r2SCAN meta-GGA run on tetragonal AuAs (gold arsenide) (P4_2/mmc) finished: reflectivity (450 nm) = 41 %, reflectivity (550 nm) = 48 %, reflectivity (633 nm) = 49 %, reflectivity (650 nm) = 49 %
r2SCAN meta-GGA run on BaCa2YPt (P4/mmm) finished: reflectivity (450 nm) = 47 %, reflectivity (550 nm) = 53 %, reflectivity (633 nm) = 49 %, reflectivity (650 nm) = 50 %